{"formula": "Sr2TaNb4CO8", "sg": "C2", "case": "far pair", "xc": "r²SCAN+SOC", "near-Fermi-level density of states (DOS, window half-width ≈ 0.4 eV) [states/eV per atom]": 0.174}
{"formula": "V", "sg": "Pm-3n", "case": "neutral O interstitial, 32-atom cell", "xc": "DFT-LDA", "near-Fermi-level density of states (DOS, window half-width ≈ 0.4 eV) [states/eV per atom]": 1.247}
{"formula": "hexagonal Mg4IrRhGe2", "sg": "P-6m2, No. 187", "case": "Si_{Ge} (next to 3 Ir), 1 in every 8 substituted", "xc": "r²SCAN+SOC", "remark": "doubtful", "near-Fermi-level density of states (DOS, window half-width ≈ 0.4 eV) [states/eV per atom]": 0.271}
{"formula": "tetragonal Ni8Sb", "sg": "I4/mmm, No. 139", "case": "neutral V_{Ni} (next to 11 Ni and 1 Sb), 27-atom host supercell", "xc": "HSE", "near-Fermi-level density of states (DOS, window half-width ≈ 0.4 eV) [states/eV per atom]": 0.256, "spin polarisation in the vicinity of the Fermi level [%]": -2.95, "total spin moment ms of the cell [μ_B]": 17.97, "maximum site-projected spin moment [μ_B]": 1.081}
{"formula": "tetragonal ordered Hf0.4Zr0.4Ti0.2N", "sg": "I4mm, No. 107", "case": "neutral Zr_{Hf} (site 1 of 2), 50-atom host supercell", "xc": "r²SCAN", "near-Fermi-level density of states (DOS, window half-width ≈ 0.4 eV) [states/eV per atom]": 0.354}
{"formula": "rhombohedral BaPd2Bi3", "sg": "R-3m, No. 166", "case": "neutral C_{i}, 24-atom host supercell", "xc": "GGA-PBEsol", "near-Fermi-level density of states (DOS, window half-width ≈ 0.4 eV) [states/eV per atom]": 0.472}
{"formula": "tetragonal Ti4ZnGe7", "sg": "I-4m2, No. 119", "case": "Si_{Ge} (site 3 of 5), 7.14% Si-doped", "xc": "DFT-LDA", "near-Fermi-level density of states (DOS, window half-width ≈ 0.4 eV) [states/eV per atom]": 0.393}
{"formula": "hexagonal Ca2Mg3Ir", "sg": "P6_3/mmc, No. 194", "xc": "mBEEF", "near-Fermi-level density of states (DOS, window half-width ≈ 0.4 eV) [states/eV per atom]": 0.563}
{"formula": "tetragonal ScRuGa5", "sg": "P4/mmm, No. 123", "case": "Lu_{Sc}, 1 in every 4 substituted", "xc": "v2-sregTM", "near-Fermi-level density of states (DOS, window half-width ≈ 0.4 eV) [states/eV per atom]": 0.366}
{"formula": "tetragonal Sr2AuAg3Al4", "sg": "P-4m2, No. 115", "case": "neutral V_{Al} (site 1 of 3), 30-atom host supercell", "xc": "r²SCAN", "near-Fermi-level density of states (DOS, window half-width ≈ 0.4 eV) [states/eV per atom]": 0.476}
{"formula": "monoclinic YbH2O2Cl", "sg": "P2_1/m, No. 11", "xc": "HSEsol", "near-Fermi-level density of states (DOS, window half-width ≈ 0.4 eV) [states/eV per atom]": 0.388}
{"formula": "CuMnTe2", "sg": "P-4m2", "case": "neutral Cu interstitial, 32-atom cell", "xc": "optPBE-vdW", "near-Fermi-level density of states (DOS, window half-width ≈ 0.4 eV) [states/eV per atom]": 0.403, "spin polarisation in the vicinity of the Fermi level [%]": 75.32, "total spin moment ms of the cell [μ_B]": 33, "maximum site-projected spin moment [μ_B]": 3.934}